Q: What does DFT-r2SCAN give for K1 O1 Te1 V1 (Pmm2)?
A: The DOS near E$_{F}$ (about ±0.2 eV) is 0.267 states/eV per atom, the mean Fermi speed is 4.427 10⁵ m/s, the spin polarization near E$_{F}$ is 68.42 % and the largest single-site spin moment (m$_{max}$) is 2.201 μB.